{"formula": "La4RuGe", "sg": "C2/c", "xc": "r²SCAN", "ρλ figure of merit along the worst transport axis [×10⁻¹⁶ Ω m²]": 47.0, "transport spin polarization [%]": 13}
{"formula": "Y₂Zn₅Sn", "sg": "Cmcm", "xc": "r²SCAN", "average Bader charge of Y [e]": 1.65, "average Bader charge of Zn [e]": -0.41, "average Bader charge of Sn [e]": -1.26}
{"formula": "ZnMn3Fe8O16", "sg": "R3m", "xc": "r²SCAN+U", "incompressibility [GPa]": 175}
{"formula": "Ag₃Mg₂SnS₆", "sg": "C2/m", "case": "Mössbauer hyperfine parameters of 119Sn", "xc": "r²SCAN", "chemical isomer shift of tin relative to SnO₂ or CaSnO₃ [mm/s]": 1.34, "electric quadrupole splitting at the tin nucleus [mm/s]": 0.00, "electric field gradient (EFG) Vzz at tin nuclei [×10²¹ V/m²]": 0.012, "quadrupole asymmetry parameter for tin": 0.71}
{"formula": "RbLi₂RuCl₈", "sg": "P-1", "xc": "r²SCAN+rVV10 shifted to the HSE06 gap", "theoretical excess of the optical onset over the energy gap [eV]": 0.02, "energy at which direct absorption first reaches 10 per micrometre [eV]": 1.40, "direct optical absorption coefficient α at λ = 589 nm [per μm]": 17, "ideal solar cell efficiency η (thickness L = 0.5 μm, direct absorption) [%]": 28.6}
{"formula": "NiAgSn₂", "sg": "P-3m1", "xc": "r²SCAN", "electric field gradient (EFG) Vzz at nickel nuclei [×10²¹ V/m²]": -1.32, "quadrupole asymmetry parameter for nickel": 0.00, "magnitude of e²qQ/h at the Ni site [MHz]": 5.16, "highest pure quadrupole resonance frequency of nickel [MHz]": 2.58, "electric field gradient (EFG) Vzz at silver nuclei [×10²¹ V/m²]": -9.95, "quadrupole asymmetry parameter for silver": 0.00}
{"formula": "Hf₂NbSn", "sg": "P4/mmm", "case": "Mössbauer hyperfine parameters of 119Sn", "xc": "r²SCAN", "chemical isomer shift of tin relative to SnO₂ or CaSnO₃ [mm/s]": 1.62, "electric quadrupole splitting at the tin nucleus [mm/s]": 0.36, "electric field gradient (EFG) Vzz at tin nuclei [×10²¹ V/m²]": -4.38, "quadrupole asymmetry parameter for tin": 0.00}
{"formula": "C₁₁H₉N₃O₄", "sg": "P2₁/m", "xc": "r²SCAN with spin–orbit coupling", "energy separation of the spin-split valence bands [meV]": 0.00, "valence-band spin-splitting constant [eV Å]": 0.00, "spin splitting of the conduction band [meV]": 0.00, "CB spin-splitting coefficient α [eV Å]": 0.00}